Computed values

hexagonal gadolinium(III) oxide [P-3m1, no. 164]
functional: r2SCAN
D_calc: 8.48 g/cm³
energy above the lowest-energy combination of other phases: 30 meV/atom
E_coh: 7.00 eV atom⁻¹
lab value: Gd2O3 (phase not stated): density 7.407 g/cm³ (powder, 288 K, printed as relative density)

NaAuSe [Cmcm, no. 63], NM calculation
functional: r²SCAN+rVV10
D_calc: 6.91 g/cm³
E_coh: 3.22 eV atom⁻¹